HSE run on MgPb5SSe5 (P2/m, no. 10), +1.5% biaxial strain in the (001) plane finished: V/N = 28 Å³ per atom